Simulation summary

Calculations on Sc6CS2 [P2_1/c, no. 14] with r²SCAN yield an E_f of -1.10 eV per atom. With r²SCAN, we obtain for Co3CuAl4 [P4/mmm, no. 123] an EFG tensor eigenvalue Vzz for Cu of -0.88 ×10²¹ V/m², an EFG asymmetry (Cu) of 0.05, an abs(CQ) for Cu of 4.66 MHz and a highest ν_NQR(Cu) of 2.33 MHz. Calculations on C12H10Br4Hg2N4 [P-1, no. 2] with r²SCAN+rVV10 yield a dNN(C–H) of 1.08 angstrom, a dNN(C–N) of 1.29 angstrom, a dNN(Hg–N) of 2.30 angstrom and a dNN(Hg–Br) of 2.52 angstrom. With r²SCAN+rVV10, we obtain for K2Li2NpTe4 [C2/m] a ⟨V_Bader⟩(K) of 23.1 Å3, a ⟨V_Bader⟩(Li) of 3.9 Å3, a ⟨V_Bader⟩(Np) of 22.4 Å3 and a ⟨V_Bader⟩(Te) of 52.1 Å3. With r²SCAN+U+rVV10, we obtain for Cs2TiI5 [I4mm, no. 107] a dNN(Ti–I) of 2.60 angstrom and a dNN(Cs–I) of 3.99 angstrom. Calculations on ordered AlSb0.5P0.5 [P-4m2, no. 115] with r²SCAN+rVV10 yield a ⟨V_Bader⟩(Al) of 7.9 Å3, a ⟨V_Bader⟩(Sb) of 45.0 Å3 and a ⟨V_Bader⟩(P) of 37.1 Å3. With r²SCAN, we obtain for Zr2Au [I4/mmm, no. 139] a bare intraband plasma frequency ħω_p of 3.70 eV, a minimum principal-axis bare plasma energy ħω_p,min of 3.59 eV, an energy of the lowest plasmon mode of 14.05 eV, a localized surface plasmon resonance quality factor −ε1/ε2 at 633 nm of 0.03, an αs (opaque sample) of 41 % and a VLT (10 nm film) of 19 %. With r²SCAN, we obtain for Y2MnCo3Ge4 [P-4m2, no. 115] a net magnetization of 0.00 Bohr magnetons per atom. Calculations on NiMnV2O7 [C2, no. 5] with r²SCAN+U shifted to the HSE06 gap yield a zero-frequency electronic refractive index of 2.29, a high-frequency dielectric constant of 5.23, an optical constant n at 589 nm of 2.50, a birefringence Δn at long wavelengths of 0.139, a birefringence at 589 nm of 0.224 and an energy at which direct absorption first reaches 1 per micrometre of 2.49 eV. Calculations on La2AuScTe5 [Cmc2_1, no. 36] with r²SCAN+rVV10 yield a Sc 3d-band center vs. VBM (occupied states) of -2.69 eV, an electron occupation of the 5s subshell per tellurium atom of 1.7, a Te 5s-band center vs. VBM (occupied states) of -11.52 eV, an electron occupation of the 5p subshell per tellurium atom of 4.5 and a Te 5p-band center vs. VBM (occupied states) of -3.06 eV. Calculations on SrAgIO6 [P312, no. 149] with r²SCAN yield an energy above the ground-state hull of 54 meV per atom, a cohesive energy of 3.52 eV per atom, a volumetric mass density of 5.23 g/cm3 and a ΔHf (incl. SOC) of -0.955 eV per atom. Calculations on CoIr2 [Immm, no. 71] with r²SCAN yield a bare intraband plasma frequency ħω_p of 6.65 eV, a minimum principal-axis bare plasma energy ħω_p,min of 5.97 eV, a localized surface plasmon resonance quality factor −ε1/ε2 at 633 nm of 0.27, an αs (opaque sample) of 27 %, a VLT (10 nm film) of 9 % and a hyperbolic bandwidth of 0.00 eV. Calculations on La3Mg2Zn [Cmmm, no. 65] with r²SCAN yield a dNN(La–Zn) of 3.22 angstrom and a dNN(La–Mg) of 3.39 angstrom. Calculations on MgW2Ir3 [P4/mmm, no. 123] with r²SCAN yield a cell volume per atom of 14.9 Å³ per atom. Calculations on ordered Sn0.25Ge0.5Si0.25 [I-42d, no. 122] with r²SCAN yield an electron density-of-states effective mass of 0.75 m_e, a CB effective density of states at 300 K of 1.6e+19 per cm³, an energy offset of the second conduction band from the first of 0.00 eV, a mh* of 0.26 m_e, a hole DOS mass mdh of 0.61 m_e and a valence-band effective DOS at 300 K of 1.2e+19 per cm³. Calculations on KNaZnTe2 [C2/c, no. 15] with r²SCAN+rVV10 yield an EFG tensor eigenvalue Vzz for K of -1.06 ×10²¹ V/m², an EFG asymmetry (K) of 0.85, an abs(CQ) for K of 1.55 MHz, a highest ν_NQR(K) of 0.862 MHz, an EFG tensor eigenvalue Vzz for Na of -0.32 ×10²¹ V/m² and an EFG asymmetry (Na) of 0.56. With r²SCAN, we obtain for Zr5NbC5 [C2/m] a bulk elastic modulus of 213 GPa. Calculations on InSnSe2 [R-3m, no. 166] with r²SCAN+rVV10 yield a plasma frequency ωp of 4.97 eV, a square root of the mean-square Fermi velocity of 7.18 ×10⁵ m/s, a figure of merit ρ0λ of 15.3 ×10⁻¹⁶ Ω m², a minimum unscreened plasma frequency of 4.91 eV, a maximum plasma energy ħω_p of 5.10 eV and a ρ × λ (best axis) of 14.8 ×10⁻¹⁶ Ω m². With r²SCAN + SOC, we obtain for Bi7Nb3O18 [P1, no. 1] a spin-orbit-induced spin splitting in the valence band of 5 meV, a spin-orbit-induced spin splitting in the conduction band of 18 meV and a linear spin-splitting coefficient of the conduction band of 0.23 eV Å. Calculations on EuRhIn2 [Cmcm, no. 63] with r²SCAN yield a logarithmic volume derivative of the magnetic moment of 0.05 and a bulk modulus of 69.1 GPa. Calculations on Fe15Ni [Pm-3m] with r²SCAN yield a local magnetic moment on Ni of 1.04 μ_B. Calculations on BaCo2GeP [I4mm, no. 107] with r²SCAN yield a mean atoms-in-molecules (AIM) charge on Ba of 1.26 e, a mean atoms-in-molecules (AIM) charge on Co of -0.01 e, a mean atoms-in-molecules (AIM) charge on Ge of -0.45 e and a mean atoms-in-molecules (AIM) charge on P of -0.79 e. Calculations on Eu2YTaO6 [P2_1/c, no. 14] with r²SCAN yield an effective mass of electrons along the crystallographic b axis of 0.90 m_e, an electron mass 8° off the [10−1] direction of 1.2 m_e and an electron mass 27° off the [101] direction of 1.5 m_e. Calculations on Ga3Sn4 [C2/m, no. 12] with r²SCAN yield an abs. cross section per particle volume (small sphere in water, 400–700 nm) of 3.0 μm²/μm³ and an abs. cross section per particle volume (small sphere in water, 700–1350 nm) of 0.97 μm²/μm³. With r²SCAN, we obtain for CaAu2In4 [Cmmm, no. 65] a shortest Au–Au distance of 2.67 angstrom, a dNN(Au–In) of 2.82 angstrom and a dNN(Ca–Au) of 3.36 angstrom. Calculations on LiBa3RuO6 [R-3c] with r²SCAN yield a dNN(Ru–O) of 1.98 angstrom, a dNN(Li–O) of 2.31 angstrom and a dNN(Ba–O) of 2.65 angstrom. Calculations on CuV2Te4 [Fd-3m, no. 227] with HSE06 yield a calculated Eg of 0.00 eV. Calculations on SnTaNbO6 [P-31c, no. 163] with r²SCAN yield an in-plane (ab) electron effective mass of 1.4 m_e and a c-axis electron effective mass of 0.99 m_e. Calculations on Ta7Ru6B8 [P6/m, no. 175] with r²SCAN yield an abs. cross section per particle volume (small sphere in water, 400–700 nm) of 8.2 μm²/μm³ and an abs. cross section per particle volume (small sphere in water, 700–1350 nm) of 3.0 μm²/μm³. With r²SCAN+rVV10, we obtain for GeSeBr [C2/m, no. 12] an electron density-of-states effective mass of 1.2 m_e, a CB effective density of states at 300 K of 3.4e+19 per cm³, an energy offset of the second conduction band from the first of 0.49 eV, a mh* of 0.90 m_e, a hole DOS mass mdh of 1.1 m_e and a valence-band effective DOS at 300 K of 3.1e+19 per cm³. With r²SCAN, we obtain for WMn3B4 [Pm] a shortest B–B distance of 1.80 angstrom, a dNN(Mn–B) of 2.17 angstrom and a dNN(W–B) of 2.27 angstrom. Calculations on YTa3O9 [P2_1/m, no. 11] with r²SCAN yield a modulus of elasticity in shear of 93.0 GPa, an elastic modulus of 231 GPa, a Poisson's ratio σ of 0.24, a volumetric mass density of 8.01 g/cm3, a bulk modulus of 149 GPa and a universal anisotropic index of 0.83.